First-principles data

In1 Te1 (R-3m), atomically thin sheet, thickness 1 layer by DFT (LDA) -> conduction-band effective mass 0.13 m_0
Cr1 S6 V2 (P-1) by SOGGA11 -> electronic DOS in a window of about ±0.4 eV centered on the Fermi energy 0.574 states/eV per atom, near-E_F spin polarization -8.69 %, maximum local spin moment 1.927 Bohr magnetons
Mo1 Re1 S2 Te2 (Imm2), neutral Te antisite on the S site (next to 2 Mo and 1 Re), pure-element reservoirs, 24-atom supercell by MACE-MPA-0 (machine-learned potential) -> formation energy 1.15 eV
cubic CdO2 (Pa-3) by DFT-PBEsol -> bulk modulus K 123 GPa